RuSi (Pm-3m), Ta migration by the vacancy mechanism, on Ru's site, paired with a vacancy of Ru, rich limits set by the pure elements or spontaneous vacancies, ignoring other compounds by PBEsol on r2SCAN geometries (remark: the same calculation in r2SCAN missed its lab check; an upper bound; diffusion in real samples may be far faster) => Ea for diffusion, equilibrium cv, Ru-rich 4.92 eV, Ea for diffusion, equilibrium cv, Si-rich 4.00 eV